Calculated properties

compound & space group & system & functional & remark & result \\
\hline
amorphous form of InGaZnO4 & - & Ga atom (bonded to 4 O; 3.92 Å from the defect) at an O vacancy with one H 4.0 Å away (charge -1; as H on metal; the missing O was bonded to 1 In, 1 Ga and 1 Zn; the metals nearest to the vacant site are Ga at 1.4 Å, In at 1.7 Å, Zn at 2.2 Å, Zn at 3.3 Å and In at 3.5 Å) & DFT (r2SCAN) & such values missed their lab check; a learned potential made the glass; metals trap two of the electrons, and in HSE06 such forms are almost never as stable as charge +1 & quadrupole coupling C_Q of ⁷¹Ga 21.8 MHz; field-gradient asymmetry η 0.16 \\
Sn substituting for Nb in amorphous NbN & - & average over sites & DFT (r2SCAN) & not checked against measurements; a learned potential made the glass & substitution energy (against bulk Sn and bulk Nb) 3.71 eV \\
amorphous 5:1:6 indium-gallium-zinc oxide & - & In atom (neighbours O at 2.13, 2.13, 2.14, 2.15 and 2.22 Å; nearest metal Ga at 3.10 Å; 2.49 Å from the defect) at an O vacancy with one H 4.0 Å away (charge 0; as H on metal; the missing O was bonded to 4 Zn; the metals nearest to the vacant site are Zn at 1.7 Å, Zn at 1.9 Å, Zn at 2.0 Å, In at 2.5 Å and Zn at 3.2 Å) & HSE06 on r2SCAN geometries & a learned potential made the glass; it may ionize in a larger cell; this form is never the stable one in HSE06 & net s spin on the atom (in its PAW sphere) 0.005 electrons; net p spin on the atom (in its PAW sphere) 0.003 electrons; net d spin on the atom (in its PAW sphere) 0.001 electrons \\
amorphous In-Ga-Zn oxide (In:Ga:Zn = 1:4:1) & - & Ga atom (bonded to 4 O; 3.31 Å from the defect) at interstitial H (charge -1; as H on metal; nearest metals Ga at 1.6 Å, Ga at 1.8 Å, Zn at 2.8 Å, Ga at 3.1 Å and In at 3.2 Å) & LAK on r2SCAN geometries & such values missed their lab check; a learned potential made the glass; usually not the lowest form at this charge & quadrupole coupling C_Q of ⁷¹Ga -14.8 MHz \\
bare monoclinic HfO2(-111) & - & reaction H2S → SH* + H* (dissociative adsorption), 1.31 nm² surface cell & rev-vdW-DF2//r2SCAN+rVV10 & not checked against measurements & adsorption energy before reaction (negative if bound) -0.83 eV; reaction energy (from the separated reactants to the product) -1.16 eV; reaction energy (from the separated reactants to the product, at the best site found) -1.64 eV \\
(-111)-oriented monoclinic ZrO2 after surface hydroxylation (4.5 × 10¹⁴ OH/cm² in bridging sites) & - & surface Zr atom (bonded to 6 O, and to Cl of the adsorbate; 1.2 Å below the adsorbate-free surface's top heavy atom) beside intact adsorbed TaCl5, 0.75 nm⁻² coverage & HSE06 ΔSCF on r2SCAN+rVV10 geometries & its lab check passed, but had no case like this; its calibration, in a metal, may not carry over; a bond of the surface opens; less sure for a transition metal in a compound & core-level Zr 3d5/2 binding energy (from the vacuum level of the adsorbate-free surface, calibrated to one measured line) 186.68 eV \\
rutile (TiO2) & - & Tc replacing Ti, N↑ − N↓ equivalent to 3 μB at q = -2 and 4 μB at q = -3 & HISS & a lower electronic state was found; depends on the cell's size; the host also self-traps holes; such values missed their lab check & emission width at 0 K (hole capture at charge -3) 0.66 eV \\
cassiterite (SnO2) & - & Sn vacancy, N↑ − N↓ equivalent to 2 μB at q = -2 and 1 μB at q = -3 & DD-r2SCAN & one charge is never the lowest (negative U) & mass-weighted displacement ΔQ between the charge states (-2/-3) 3.04 amu^½ Å; largest displacement of an atom between the charge states (-2/-3) 0.19 Å \\
reaction Ir(Cp)* + O* → Ir* + cyclo[CH(O)CHCHCHCH]* on Ir(100) & - & - & rev-vdW-DF2 & this method missed its lab check; the saddle is only one stage's, and another may be higher; DFT didn't follow the whole path; the saddle is mainly another motion than the bond's breaking & activation barrier from the separately adsorbed reactants 1.89 eV \\
alpha-quartz SiO2 & P3221 & Ge on Si's site next to interstitial Li, charge -1, atom: Ge with 3 O at 1.86 to 1.94 Å, part of the defect & PBEsol ΔSCF on r2SCAN geometries & such values missed their lab check & core-level Ge 2p binding-energy shift (relative to Ge on Si's site at charge 0) -2.95 eV \\
surface reaction SiH2Cl2* → SiHCl2* + H* on the (110) face of CsCl-type RuSi with mixed Ru–Si termination and 6.2 preadsorbed CO per nm² & - & 0.97 nm² surface supercell & harmonic transition-state theory on r2SCAN+rVV10//rev-vdW-DF2 & the same calculation in rev-vdW-DF2 missed its lab check on clean surfaces' barriers & log10 of the forward rate constant in s⁻¹ (200 °C) 6.7; log10 of the forward rate constant in s⁻¹ (300 °C) 7.8; log10 of the forward rate constant in s⁻¹ (400 °C) 8.6; log10 of the backward rate constant in s⁻¹ (300 °C, per site at unit coverages) 3.4; log10 of the reaction probability per collision from the gas (300 °C, if the layer doesn't block it) 0.0 \\
zb-GaN:Be,Zr with Be on 16.7% and Zr on 16.7% of cation sites & - & relaxed lattice parameters and positions (zero stress), one Ga32Be8Zr8N48 SQS, no configurational averaging & DFT-PBEsol & not checked against measurements & lattice constant a 4.492 Å \\
otherwise H-covered Si(110) & - & band of the bend of SiH bonded to three Si (4 modes per cell) beside the reacting site before the step AsH3(g) → AsH2* + H* (at two bonded surface atoms (bare Ge and bare Ge)), 1.3 nm² cell & DFT-PBEsol & - & harmonic wavenumber (intensity-weighted mean) 590 cm-1 \\
RuOF4 adsorbed on Ru(0001) precovered with 7.9 CO per nm² & - & 1.02 nm² cell & r2SCAN+rVV10//rev-vdW-DF2 & the same calculation in rev-vdW-DF2 missed its lab check on clean surfaces & adsorption energy (negative if bound) -4.68 eV; change in adsorption energy from the clean surface (positive if weaker) 0.73 eV \\
gas-phase dissociation Y(vinyl)3 → Y(vinyl)2 + C2H3 & - & - & ωB97M-V//ωB97X-D3(BJ) & not checked against measurements & bond dissociation energy at 0 K 3.59 eV \\
the reaction Al(CH3)2Cl* → Al(CH3)Cl* + CH3* on Al/Ni-terminated NiAl(110) precovered with 3.0 (EtCp) per nm² & - & 1.64 nm² cell & harmonic transition-state theory on r2SCAN+rVV10//rev-vdW-DF2 & the same calculation in rev-vdW-DF2 missed its lab check on clean surfaces' barriers; may be too fast, as any rise to the separated fragments isn't counted & log10 of the reaction probability per collision from the gas (300 °C, if the layer doesn't block it) -10.5 \\
O vacancy with added OH near the interface of SiO2 on Si(001) (model 2) & - & distance from interface 1 into the Si: 0.8 Å & hybrid DFT (HSE06) & one site in one model & net spin moment (charge state +1) 0.00 μB \\
PtSi & Pnma, No. 62 & MnP structure with b < a < c, under uniaxial tensile stress in the [010] direction & DFT (r2SCAN) & in r2SCAN the structure is unstable, or nearly so, even before it's strained & strain energy (at 15% tensile strain) 155.1 meV/atom; strain energy (at 16.2% tensile strain) 175.5 meV/atom; strain energy (at 17.5% tensile strain) 194.7 meV/atom \\
single S atom inserted into amorphous TiSi & - & in one cell, at the most stable site, with nearby atoms Ti 2.28, Ti 2.30, Ti 2.38, Ti 2.50, Ti 2.54, Ti 2.69, Ti 2.72 Å away & DFT (r2SCAN) & a most stable site has a host atom moved to another place, and a lower one may have been missed; a learned potential made the glass & vibrational frequency of S in the fixed host (lowest of three modes) 196 cm⁻¹; vibrational frequency of S in the fixed host (middle of three modes) 329 cm⁻¹; vibrational frequency of S in the fixed host (highest of three modes) 433 cm⁻¹ \\
clean Mo(110) surface & - & band of the bend of CH bonded to two C and Mo (mixed with the bend of CH bonded to two C and two Mo; the 2nd highest in wavenumber of 6 such; one mode per cell) at the reacting site after the step aniline → NHPh* + H* (aniline dissociates at a bond to H), 1.1 nm² supercell & DFT-PBEsol & such values missed their lab check in r2SCAN+rVV10; the product may have lower forms & harmonic wavenumber 1201 cm-1 \\
gas-phase abstraction Mo(PhMe)2 + H → Mo(cyclo[C(CH2)CHCHCHCHCH])(PhMe) + H2 & - & - & PBE0-D3(BJ)//ωB97X-D3(BJ) & the same calculation in ωB97M-V missed its lab check on transition metals' reaction enthalpies & reaction enthalpy at 298 K -59.8 kJ/mol \\
Y:Hf0.25Zr0.75O2 in the antipolar Pbca phase, 12.5 cation% Y, with compensating V_O on 3.12% of O sites & - & relaxed lattice parameters and positions (zero stress), one Zr21Hf7Y4O62 SQS, no configurational averaging & r2SCAN+rVV10 & - & effective coordination number of Y 6.7; mean bond length of Y 2.285 Å; effective coordination number of Zr 6.6; mean bond length of Zr 2.144 Å; effective coordination number of Hf 6.5; mean bond length of Hf 2.119 Å \\
the gas-phase oxidative addition Ir(EtCp)(CO) + CH3CH2I → Ir(C2H5)(EtCp)I(CO) & - & - & PBE0-D3(BJ)//ωB97X-D3(BJ) & the same calculation in ωB97M-V missed its lab check on transition metals' reaction enthalpies; strong spin-orbit coupling is left out & reaction enthalpy at 298 K -269.6 kJ/mol \\
amorphous 1:3:6 indium-gallium-zinc oxide & - & O atom (neighbours Zn at 1.92 Å (which has 4 O), Zn at 2.00 Å (5 O), In at 2.02 Å (4 O); 2.41 Å from the defect) at an O vacancy with one H 2.9 Å away (charge -1; as H on metal; the missing O was bonded to 1 Ga and 2 Zn; the metals nearest to the vacant site are Ga at 1.5 Å, Zn at 1.7 Å, Zn at 1.8 Å, Zn at 2.7 Å and Ga at 3.3 Å) & DFT (r2SCAN) & not checked against measurements; a learned potential made the glass; metals trap two of the electrons, and in HSE06 such forms are almost never as stable as charge +1; without the cell's charged background, about 0.2 eV higher per unit of positive charge; with the core hole its sign may differ & initial-state O 1s binding-energy shift (relative to its element's mean in the defect-free film) -0.40 eV; initial-state O 1s binding-energy shift (relative to the same atom without the defect) -0.87 eV \\
a-Ga-Zn-O (cation ratio Ga:Zn = 5:1) & - & O atom (neighbours Ga at 1.93 Å (which has 4 O), Ga at 1.95 Å (5 O), Ga at 1.95 Å (3 O), Zn at 2.37 Å (6 O); 2.67 Å from the defect) at an O vacancy (charge 0; the missing O was bonded to 3 Ga; nearest metals Ga at 1.5 Å, Ga at 1.6 Å, Ga at 2.8 Å, Ga at 3.1 Å and Ga at 3.7 Å) & r2SCAN with half a core hole & such values missed their lab check; a learned potential made the glass & shift of the onset of the O K-edge absorption (relative to the same atom without the defect) 0.06 eV; shift of the centroid of the O K-edge absorption (relative to the same atom without the defect) -0.14 eV \\
body-centered cubic Nb & - & vacancy-assisted diffusion of substitutional vanadium on Nb sites, path: the lowest for long-range travel & DFT-PBEsol & an unconfirmed saddle & migration barrier 0.88 eV \\
sinoite (Si2N2O) & - & O–B defect pair (O_N–B_Si), charge -1, spin 1/2, about C1 symmetry, nucleus: O with 2 Si at 1.62 to 1.63 Å, part of the defect, 2.8 Å from the atom with the most spin & DD-PBE0 on HSE06 geometries & this charge is never the stable one & isotropic ¹⁷O hyperfine coupling a 0.34 MHz; axial ¹⁷O hyperfine coupling b (A∥ = a + 2b) -0.23 MHz; quadrupole coupling eQVzz/h of ¹⁷O -5.23 MHz; net spin on the atom (in its Voronoi cell) 0.002 electrons \\
wurtzite ZnO & P63mc & P on O's site, net spin 0 μB at charge +3 and 1 μB at charge +2, in a metastable form at charge +3 & DD-r2SCAN & the same atoms are lower as another defect; a lower electronic state was found; it has rearranged away from the named sites; one charge is never the lowest (negative U); one vibration describes it poorly; such barriers missed their lab check, and real ones can be far lower & classical capture barrier from the configuration-coordinate curves (hole capture at charge +2) 0.07 eV \\
single interstitial Zn atom in a-MgSiO3 & - & for q = +2, averaged over cells with only the lowest-energy site of each counted & DFT (r2SCAN) & a learned potential made the glass & Bader charge of Zn 1.36 e; net spin moment 0.0 μB \\
B diffusion along the Σ7 (321)[-111] symmetric tilt grain boundary in fcc Rh & - & - & RPBE & the same calculation in r2SCAN missed its lab check & segregation energy from its most stable site in bulk Rh (negative if bound) -0.93 eV \\
adsorbate-free rutile GeO2(110) & - & etch step Br2(g) → Br (on 1 Ge) + Br (on 1 O) (Br2 breaking its Br-Br bond), 1.07 nm² supercell & r2SCAN+rVV10 & may be too low, as electrons may enter the slab's coarsely sampled conduction band; sensitive to the slab's thickness; charges from the smooth valence density & total Bader charge of the atoms that came from the gas (at the transition state) -0.06 e \\
gaseous SiCpMe & - & name: (cyclopentadienyl)(methyl)silicon & G0W0@ωB97X-D3(BJ)//ωB97X-D3(BJ) & not checked against measurements & binding energy of occupied level 11 (counted from the highest, with levels of like energy grouped) 22.0 eV; binding energy of occupied level 12 (counted from the highest, with levels of like energy grouped) 22.7 eV; binding energy of occupied level 13 (counted from the highest, with levels of like energy grouped) 27.0 eV \\